a Si vacancy near the interface of SiO2 on the polar faces of 4H-SiC, 1.3 Å into the 4H-SiC from interface 2, the C face, (000-1), of 4H-SiC against SiO2, at a site bonded to 4 C
functional: HSE
remark: one site in one model; shallow levels aren't counted; the defect moves or rebonds away from this site
stable charge state in the p-type limit (EF at the top of the 4H-SiC valence band): 2 e
stable charge q for a Fermi energy at the 4H-SiC conduction-band edge: -1 e